| formula | space group | case | theory | remark | result |
|---|---|---|---|---|---|
| dissociative electron attachment to gas-phase PH2Br yielding Br⁻ and PH2 | - | - | ωB97M-V//ωB97X-D3(BJ) | not checked against measurements | thermochemical threshold energy at 0 K -0.52 eV |
| the gas-phase reaction HfCl3(NMe2) → HfCl2(NMe2) + Cl | - | - | a collision-limit estimate on CCSD(T)//PBE0-D3(BJ) | not checked against measurements | log10 of an upper bound on the high-pressure rate constant in s⁻¹ (200 °C) -39.4; log10 of an upper bound on the high-pressure rate constant in s⁻¹ (300 °C) -29.7; log10 of an upper bound on the high-pressure rate constant in s⁻¹ (400 °C) -22.8 |
| glassy SiO2 | - | reaction Si-O + CH3OH → Si-OCH3 + H-O of one molecule with one Si-O bond, at one 1.63 Å bond picked as typical, with the attacked Si bonded to 4 O, and the leaving O to 2 Si at an angle of 126° to the bond, with the molecule beside it, before it reacts | r2SCAN+rVV10 | a learned potential made the glass | distance from the attacked Si to the leaving O 1.64 Å; distance from the attacked Si to the molecule's O 2.67 Å; distance from the molecule's O to the transferred H 0.97 Å; distance from the leaving O to the transferred H 2.38 Å |
| Ti at the Cu(111)/α-quartz SiO2(0001) coincidence interface with O-terminated SiO2 | - | substituting on the most compressed Cu site, one solute atom per 0.66 nm², matched at 4:1 surface cells, rotated by 0°, SiO2 strained by 2.8% and 2.8% | r2SCAN | not checked against measurements; an idealized interface, with no sites tried inside the SiO2 | segregation energy from a substitutional site in bulk Cu (negative if bound) -0.20 eV |
| non-crystalline InGaZnO4 formed by cooling at 270 kelvin per picosecond | - | In atom (neighbours O at 2.04, 2.09, 2.10, 2.18 and 2.26 Å; nearest metal In at 3.13 Å; 4.93 Å from the defect) at an O vacancy (charge +1; the missing O was bonded to 2 Ga and 1 Zn; nearest metals Ga at 1.8 Å, Ga at 2.0 Å, Zn at 2.5 Å, Zn at 3.1 Å and In at 3.3 Å) | HSE06 on r2SCAN geometries | a learned potential made the glass; this form is never the stable one in HSE06 | net s spin on the atom (in its PAW sphere) 0.002 electrons; net p spin on the atom (in its PAW sphere) 0.002 electrons; net d spin on the atom (in its PAW sphere) 0.001 electrons |
| amorphous Al2O3 surface with an OH density of 7.2 nm⁻² | - | reaction C4H12NSi* + H2 → C4H13NSi + H* at a full inhibitor layer of bis(dimethylamino)dimethylsilane (bound by SiMe2(NMe2)2 + H* → SiC4H12N* + C2H7N; 1.8 per nm²), 1.11 nm² cell, gas at 10 Pa | transition-state theory on HSE06-D3(BJ)//r2SCAN+rVV10 | r2SCAN+rVV10 missed its lab check on layers' densities and losses; one patch of a glass that a learned potential made; the slab has a lower form; with estimated vibrations | log10 of the net rate per site in s⁻¹, ignoring competing reactions (150 °C) -25.3; log10 of the net rate per site in s⁻¹, ignoring competing reactions (250 °C) -19.7; log10 of the net rate per site in s⁻¹, ignoring competing reactions (350 °C) -15.9; log10 of the net rate per site in s⁻¹, ignoring competing reactions (450 °C) -13.1 |
| o-hafnium(IV) oxide | Pca21, orthorhombic | C(O), in its lowest form at each charge | DD-r2SCAN | not checked against measurements | relaxation volume (charge -1, Fermi level at the valence band top) 5.3 Å³; relaxation volume (charge -1, Fermi level at the conduction band bottom) 3.5 Å³ |
| homogeneous gas reaction in which TaF5 and Al(CH3)2Cl swap ligands to yield TaClF4 and Al(CH3)2F | - | - | CCSD(T)//ωB97X-D3(BJ) | not checked against measurements | reaction enthalpy at 298 K 6.2 kJ/mol |
| fragmentation SiClCH3(a) → CH3(a) + SiCl(a) on (210)-oriented TiSi with silicon termination (axis convention b < c < a) | - | - | r2SCAN+rVV10//rev-vdW-DF2 | not checked against measurements | reaction energy (each species adsorbed separately) 0.81 eV |
| polar orthorhombic (Pca21) ZrO2 with Ba on 3.12% of the cation sites and compensating vacancies on 1.56% of the O sites | - | clamped to the polar phase's (001) plane at +1% biaxial strain, in its own lowest orientation, one quasi-random Zr31BaO63 cell | HSE06 on r2SCAN+rVV10 geometries | not checked against measurements | calculated band gap (counting any defect levels) 5.3 eV |
| ionizing collision of an electron with a free PBr2 molecule producing PBr + Br⁺ + 2e | - | - | CCSD(T)//ωB97X-D3(BJ) | not checked against measurements | thermochemical threshold energy at 0 K 14.25 eV |
| elementary step CH3N(CH2)CH2CN(CH3)CH3* + * → CH3N(CH)CH2CN(CH3)CH3* + H* on Co(0001) | - | - | harmonic transition-state theory on RPBE//rev-vdW-DF2 | - | log10 of the forward rate constant in s⁻¹ (200 °C) 9.8; log10 of the forward rate constant in s⁻¹ (300 °C) 10.3; log10 of the forward rate constant in s⁻¹ (400 °C) 10.7; log10 of the backward rate constant in s⁻¹ (300 °C, per site at unit coverages) 8.5 |
| amorphous mixed oxide of indium, gallium and zinc in the atomic proportions 2:1:2 | - | O atom (of a hydroxyl; neighbours In at 2.12 Å (which has 6 O), In at 2.20 Å (5 O), Zn at 2.27 Å (5 O); H at 0.987 Å; 0.99 Å from the defect) at interstitial H (charge -1; as a hydroxyl; nearest metals Zn at 2.6 Å, In at 2.7 Å, In at 2.7 Å, In at 2.8 Å and Zn at 3.0 Å) | HSE06 ΔSCF on r2SCAN geometries | a learned potential made the glass; metals trap two of the electrons, and in HSE06 such forms are almost never as stable as charge +1; includes a lasting rearrangement of the glass; without the cell's charged background, about 0.2 eV higher per unit of positive charge | core-level O 1s binding-energy shift (relative to its element's mean in the defect-free film) 0.53 eV |
| Si substituting for Co at the Σ3 (112)[1-10] symmetric tilt grain boundary in fluorite CoSi2 | - | 0.96 solute atoms per nm² | r2SCAN | not checked against measurements | segregation energy from the same sort of site in bulk CoSi2 (negative if bound) (most stable site) -0.46 eV |
| non-crystalline In2O3 | - | In atom (bonded to 5 O; 3.89 Å from the defect) at interstitial H (charge +1; as a hydroxyl; nearest metals In at 2.7 Å, In at 2.7 Å, In at 2.7 Å, In at 2.8 Å and In at 2.9 Å) | r2SCAN | such values missed their lab check, which had only other elements; a learned potential made the glass | quadrupole coupling C_Q of ¹¹⁵In 135 MHz; field-gradient asymmetry η 0.30 |
| isolated neutral Cl–Kr atom pair | - | lowest electronic state found, relative to the separate atoms | scalar-relativistic CCSD(T) | not checked against measurements | interaction energy (2.6 Å apart) 0.304 eV; interaction energy (2.8 Å apart) 0.124 eV |
| gaseous 2-C4F8 | - | name: (E)-octafluoro-2-butene | binary-encounter-Bethe (BEB) theory on Hartree-Fock orbitals with an ωB97M-V threshold | not checked against measurements | electron energy at the peak of the ionization cross section 124 eV |
| conversion of the ring substituent C(C)(CH2) to C(C)(CH) in adsorbed cyclo[C(C(C)(CH2))CHCHCCHCH], with release of H* onto Ru(10-11) | - | - | rev-vdW-DF2 | - | C-H distance in the transition state (breaking bond) 1.58 Å; magnitude of the transition state's imaginary frequency (rigid slab) 927 cm-1; net Bader charge on the adsorbate in the transition state -1.43 e; zero-point correction to the forward barrier -0.14 eV |
| TiN (100), bare | - | reaction MoF6 → MoF5* + F* at a full inhibitor layer of acetic acid (bound by AcOH → C2H3O2* + ½ H2; 5.6 per nm²), 1.78 nm² cell | optB88-vdW//r2SCAN+rVV10 | not checked against measurements; other bonds change too; the inhibitors move aside, over an unknown barrier | reaction energy (from the separated reactants to the adsorbed products) -1.55 eV |
| breaking of the Si-N bond by OH⁻(aq) in SiN_x modeled as the cluster Si(NH2)2F-NH2 | - | 3 further explicit waters, etchant at 1 mol/L, associative path | DLPNO-CCSD(T)/CBS//B3LYP-D4 plus ωB97M-V/SMD solvation | this method missed its lab check; ωB97M-V's Si-N barriers are far below those from measured etch rates | Gibbs energy barrier at 25 °C (largest rise from the reactants or any minimum reached first) 67.0 kJ/mol; log10 of the Eyring rate per bond in s⁻¹ (25 °C, 1 mol/L of etchant) 1.1 |
| gaseous TiCl2(NH3)⁺ | - | doublet, cation of: amminedichlorotitanium | ωB97X-D3(BJ) | - | Ti-Cl distance (center to ligand) 2.151 Å; Ti-N distance 2.160 Å; Cl-Ti-Cl angle 128 degrees; Cl-Ti-N angle 108 degrees |
| the gas-phase dissociation GaH2F → GaH2 + F | - | - | PBE0-D3(BJ)//ωB97X-D3(BJ) | not checked against measurements | bond dissociation energy at 0 K 5.51 eV |
| MgO:Be (rock salt, 1 Be_Mg in 16 f.u.) | - | (111) film clamped to the lattice of TiN, space group Cm, pseudocubic axes a ≤ b ≤ c, single domain at 0 K and fixed strain | r2SCAN+rVV10 with PBEsol's Born charges and ε∞ | this method missed its lab check; r2SCAN+rVV10 misses the rise in permittivity seen in real (Be,Mg)O films | lowest principal static permittivity 9.94; middle principal static permittivity 10.1; highest principal static permittivity 10.4 |
| pristine Cu(111) | - | C atom (bonded to H, O and C) of intact adsorbed MeCHO, coverage 1.14 per nm² | r2SCAN on r2SCAN+rVV10 geometries | - | Bader charge of C (ground state) 0.95 e; Bader charge of C (with the core hole, counting its charge) -0.20 e; adsorbate's gain of Bader electrons with the core hole (which overstates the charge transfer) 1.06 |